Simulation summary

With r2SCAN meta-GGA, we obtain for SrRh₂Ga₅ in Immm, orthorhombic a phonon-limited resistivity at 300 K along the best direction in r2SCAN, with any correction for spin-orbit coupling of 35.93 μΩ cm.

With r2SCAN meta-GGA, we obtain for Dy₄P₃ in R3̄m, rhombohedral a phonon-limited resistivity at 300 K along the best direction in r2SCAN, with any correction for spin-orbit coupling of 20.42 μΩ cm.

With r2SCAN meta-GGA, we obtain for palladium triphosphide in Im3̄, cubic a phonon-limited resistivity at 300 K along the best direction in r2SCAN, with any correction for spin-orbit coupling of 92.11 μΩ cm.

With r2SCAN meta-GGA, we obtain for Ca3Ni3Al in Cmcm a phonon-limited resistivity at 300 K along the best direction in r2SCAN, with any correction for spin-orbit coupling of 12.48 μΩ cm.

Calculations on RhBe₂ in Fddd, orthorhombic with r2SCAN meta-GGA yield a phonon-limited resistivity at 300 K along the best direction in r2SCAN, with any correction for spin-orbit coupling of 13.98 μΩ cm.

With r2SCAN meta-GGA, we obtain for Ti₃SiN₂ in P6₃/mmc, hexagonal a phonon-limited resistivity at 300 K along the best direction in r2SCAN, with any correction for spin-orbit coupling of 49.36 μΩ cm.

With r2SCAN meta-GGA, we obtain for Ti4NbIn3 in I4/mmm a phonon-limited resistivity at 300 K along the best direction in r2SCAN, with any correction for spin-orbit coupling of 47.82 μΩ cm.

Calculations on K₂Mg₂Cd₁₅ in R3̄m, rhombohedral with r2SCAN meta-GGA yield a phonon-limited resistivity at 300 K along the best direction in r2SCAN, with any correction for spin-orbit coupling of 32.46 μΩ cm.

With r2SCAN meta-GGA, we obtain for Pr₂C₂H in C2/c, monoclinic a phonon-limited resistivity at 300 K along the best direction in r2SCAN, with any correction for spin-orbit coupling of 53.84 μΩ cm.

Calculations on PdGe2 in Pnnm with r2SCAN meta-GGA yield a phonon-limited resistivity at 300 K along the best direction in r2SCAN, with any correction for spin-orbit coupling of 13.32 μΩ cm.

Calculations on SrMgAl in Imma, orthorhombic with r2SCAN meta-GGA yield a phonon-limited resistivity at 300 K along the best direction in r2SCAN, with any correction for spin-orbit coupling of 19.05 μΩ cm.

With r2SCAN meta-GGA, we obtain for Ti₃ZnO in Cmcm, orthorhombic a phonon-limited resistivity at 300 K along the best direction in r2SCAN, with any correction for spin-orbit coupling of 22.76 μΩ cm.

Calculations on LaZnAl in C2/m with r2SCAN meta-GGA yield a phonon-limited resistivity at 300 K along the best direction in r2SCAN, with any correction for spin-orbit coupling of 47.36 μΩ cm.

With r2SCAN meta-GGA, we obtain for CaNi3Zn2 in Cmmm (spin-orbit: if heavy) a phonon-limited resistivity at 300 K along the best direction in r2SCAN, with any correction for spin-orbit coupling of 11.20 μΩ cm, a ratio of the highest to the lowest resistivity by direction in r2SCAN, with any correction for spin-orbit coupling of 1.52, a phonon-limited resistivity at 77 K by Ziman's formula in r2SCAN, with any correction for spin-orbit coupling of 2.01 μΩ cm, a rise of the phonon-limited resistivity with temperature at 300 K in r2SCAN, with any correction for spin-orbit coupling of 0.364 % per K, a Drude lifetime of the electrons at 300 K of 23.6 fs and a plasma energy in r2SCAN of 3.96 eV.

With r2SCAN meta-GGA, we obtain for Y₂Zr₂N₃ in C2/m, monoclinic a phonon-limited resistivity at 300 K along the best direction in r2SCAN, with any correction for spin-orbit coupling of 42.26 μΩ cm.

Calculations on Ni₆Zn₅Al in P2/m, monoclinic with r2SCAN meta-GGA yield a phonon-limited resistivity at 300 K along the best direction in r2SCAN, with any correction for spin-orbit coupling of 3.00 μΩ cm.